DFT results

carbon (Fd-3m, #227), N(C), net spin 1 μB at charge 0 and 0 μB at charge -1
functional: DD-r2SCAN
remark: such barriers missed their lab check, and real ones can be far lower
activation barrier for capture of an electron at charge 0, Marcus model: 0.16 eV

beta-silicon nitride (P6_3/m, #176), O(N)–V(N) complex, on the N site with 3 Si neighbours at a mean 1.73 Å and the N site with 3 Si neighbours at a mean 1.74 Å, net spin 1 μB at charge +1 and 0 μB at charge 0
functional: HSE06
remark: one charge is never the lowest (negative U); such barriers missed their lab check, and real ones can be far lower
activation barrier for capture of an electron at charge +1, Marcus model: 2.17 eV
classical hole capture barrier at charge 0 from the configuration coordinate diagram: 0.16 eV
Marcus barrier for hole capture in charge state 0: 0.10 eV

anatase TiO2 (I41/amd), Ni on Ti's site, net spin 0 μB at charge 0 and 1 μB at charge -1
functional: HSE06
remark: the same atoms are lower as another defect; such barriers missed their lab check, and real ones can be far lower
activation barrier for capture of an electron at charge 0, Marcus model: 0.70 eV

aluminum nitride, C(Al), net spin 1 μB at charge +2 and 0 μB at charge +1
functional: r²SCAN
remark: one vibration describes it poorly; one charge would lose its carrier to a band; from an extrapolated curve; such barriers missed their lab check, and real ones can be far lower
Marcus barrier for hole capture in charge state +1: 0.46 eV

bixbyite indium oxide (Ia-3, #206), N(O), net spin 0 μB at charge +5 and 1 μB at charge +4
functional: r²SCAN
remark: it has rearranged away from the named sites; an unsure charge correction; one charge would lose its carrier to a band; the same atoms are lower as another defect; the host also self-traps holes; from an extrapolated curve; such barriers missed their lab check, and real ones can be far lower
Marcus barrier for hole capture in charge state +4: 0.67 eV

indium phosphide, As(In), net spin 0 μB at charge +2 and 1 μB at charge +1
functional: r²SCAN
remark: such barriers missed their lab check, and real ones can be far lower
activation barrier for capture of an electron at charge +2, Marcus model: 0.23 eV
classical hole capture barrier at charge +1 from the configuration coordinate diagram: 0.01 eV
Marcus barrier for hole capture in charge state +1: 0.01 eV

gallium phosphide, Os(Ga), net spin 1 μB at charge 0 and 2 μB at charge -1
functional: HISS
remark: the spin is unsure; such barriers missed their lab check, and real ones can be far lower
activation barrier for capture of an electron at charge 0, Marcus model: 0.58 eV

InGaZnO4 (P2/m), Zn on Ga's site next to a vacancy of Ga, with its cations ordered, net spin 0 μB at charge -2 and 1 μB at charge -3, in a metastable form at charge -2
functional: DD-r2SCAN
remark: one charge is never the lowest (negative U); may be a broken-symmetry spin state; the pair isn't bound at some charges; the carrier's state changes on the way, so the curve is extrapolated; the carrier changes its orbital on the way; such barriers missed their lab check, and real ones can be far lower
activation barrier for capture of an electron at charge -2, Marcus model: 0.10 eV

HfZrO4 (Pc), Ge on Hf's site, net spin 0 μB at charge 0 and 1 μB at charge -1
functional: r²SCAN
remark: one charge is never the lowest (negative U); one vibration describes it poorly; the host also self-traps holes; from an extrapolated curve; such barriers missed their lab check, and real ones can be far lower
Marcus barrier for hole capture in charge state -1: 0.41 eV

gallium nitride, Cd(Ga)–V(Ga) complex, net spin 2 μB at charge +2 and 1 μB at charge +1
functional: r²SCAN
remark: the same atoms are lower as another defect; one charge would lose its carrier to a band; from an extrapolated curve; such barriers missed their lab check, and real ones can be far lower
activation barrier for capture of an electron at charge +2, Marcus model: 2.00 eV
Marcus barrier for hole capture in charge state +1: 0.13 eV

cassiterite (tin dioxide), Ni(Sn), net spin 0 μB at charge 0 and 1 μB at charge -1, in a metastable form at charge -1
functional: HSE06
remark: such barriers missed their lab check, and real ones can be far lower
activation barrier for capture of an electron at charge 0, Marcus model: 0.12 eV
classical hole capture barrier at charge -1 from the configuration coordinate diagram: 0.07 eV
Marcus barrier for hole capture in charge state -1: 0.05 eV

4H-silicon carbide (P6_3mc, #186), N(C)–V(C) complex, on the hexagonal site of C and the quasi-cubic site of C, net spin 1 μB at charge +2 and 0 μB at charge +1
functional: r²SCAN
remark: a lower electronic state was found; the pair isn't bound at some charges; other motions may carry the capture; the carrier changes its orbital on the way; such barriers missed their lab check, and real ones can be far lower
activation barrier for capture of an electron at charge +2, Marcus model: 0.33 eV

alpha-alumina (R-3c, #167), N(O)–V(O) complex, net spin 0 μB at charge +1 and 1 μB at charge 0
functional: r²SCAN
remark: such barriers missed their lab check, and real ones can be far lower
activation barrier for capture of an electron at charge +1, Marcus model: 0.99 eV
classical hole capture barrier at charge 0 from the configuration coordinate diagram: 0.63 eV
Marcus barrier for hole capture in charge state 0: 0.52 eV

zinc-blende GaAs (F-43m), Zr on Ga's site, net spin 0 μB at charge +1 and 1 μB at charge 0
functional: HISS
remark: such barriers missed their lab check, and real ones can be far lower
activation barrier for capture of an electron at charge +1, Marcus model: 0.61 eV
Marcus barrier for hole capture in charge state 0: 2.41 eV

silicon, As(Si)–Cl(i) complex, net spin 1 μB at charge +1 and 0 μB at charge 0, in a metastable form at charge +1
functional: r²SCAN
remark: it has rearranged away from the named sites; one charge is never the lowest (negative U); one charge would lose its carrier to a band; from an extrapolated curve; such barriers missed their lab check, and real ones can be far lower
activation barrier for capture of an electron at charge +1, Marcus model: 0.29 eV
Marcus barrier for hole capture in charge state 0: 0.07 eV

monoclinic gallium oxide, Li(Ga)–V(O) complex, on the Ga site with 4 O neighbours at a mean 1.84 Å and the O site with 3 Ga neighbours at a mean 1.91 Å, net spin 1 μB at charge +1 and 0 μB at charge 0
functional: r²SCAN
remark: from an extrapolated curve; such barriers missed their lab check, and real ones can be far lower
activation barrier for capture of an electron at charge +1, Marcus model: 0.92 eV

baddeleyite-type hafnium oxide, W(Hf)–V(O) complex, on the O site with 3 Hf neighbours at a mean 2.08 Å, net spin 1 μB at charge +3 and 2 μB at charge +2
functional: DD-r2SCAN
remark: the spin is unsure; the pair isn't bound at some charges; such barriers missed their lab check, and real ones can be far lower
activation barrier for capture of an electron at charge +3, Marcus model: 1.17 eV

α-quartz SiO2 (P3221), Zr on Si's site next to a vacancy of O, net spin 0 μB at charge +2 and 1 μB at charge +1, in a metastable form at charge +1
functional: DD-r2SCAN
remark: it has rearranged away from the named sites; one charge is never the lowest (negative U); an unsure charge correction; other motions may carry the capture; one vibration describes it poorly; such barriers missed their lab check, and real ones can be far lower
activation barrier for capture of an electron at charge +2, Marcus model: 1.08 eV

disilicon dinitride oxide (Cmc2_1, #36), Sb(Si), net spin 0 μB at charge +1 and 1 μB at charge 0
functional: HISS
remark: other motions may carry the capture; such barriers missed their lab check, and real ones can be far lower
activation barrier for capture of an electron at charge +1, Marcus model: 0.35 eV

rutile GeO2 (P42/mnm), Ag on Ge's site, net spin 0 μB at charge +1 and 1 μB at charge 0, in a metastable form at charge +1
functional: HISS
remark: such barriers missed their lab check, and real ones can be far lower
activation barrier for capture of an electron at charge +1, Marcus model: 2.12 eV
classical hole capture barrier at charge 0 from the configuration coordinate diagram: 0.01 eV
Marcus barrier for hole capture in charge state 0: 0.00 eV

monoclinic ZrO2 (P21/c), interstitial N, net spin 0 μB at charge +3 and 1 μB at charge +2
functional: DD-r2SCAN
remark: such barriers missed their lab check, and real ones can be far lower
activation barrier for capture of an electron at charge +3, Marcus model: 1.96 eV

tungstenite (tungsten disulfide) (P6_3/mmc, #194), N(S), net spin 1 μB at charge 0 and 0 μB at charge -1
functional: HISS
remark: such barriers missed their lab check, and real ones can be far lower
Marcus barrier for hole capture in charge state -1: 0.25 eV

hexagonal lanthanum oxide (P-3m1, #164), Bi(La), net spin 1 μB at charge +1 and 0 μB at charge 0
functional: HSE06
remark: one charge is never the lowest (negative U); the host also self-traps holes; such barriers missed their lab check, and real ones can be far lower
Marcus barrier for hole capture in charge state 0: 0.00 eV